Calculated properties

1. Zn3VSiN5 (P1): an optimally tuned hybrid (PBE-based, with a spin-orbit correction) theoretical band gap indirectness (E_dir − E_g) from the optimally tuned hybrid 0.41 eV
2. tetragonal BiCuMo2O8 (I-4, #82): DFT (r2SCAN) volume 12.5 Å³ per atom
3. tetragonal cesium strontium bromide (P4/mbm, #127): hybrid DFT (HSE06) E_form -2.20 eV/atom
4. tetragonal Ti2Ta (I4/mmm, #139): DFT (PBE) bulk modulus B 128 GPa